* Ag2InSn [P21/m]: DFT (PBEsol) ΔH_f 0.01 eV per atom